First-principles data

Compound; Symmetry; Method; Remark; Highest zone-center phonon frequency [cm⁻¹]
SbSeO; I4/mmm; DFT-PBEsol; without LO-TO splitting; 375